K2Na2PbO4 in C2/m was studied in HSE, where its average distance between Na and its 4 nearest neighbours equals 2.265 Å.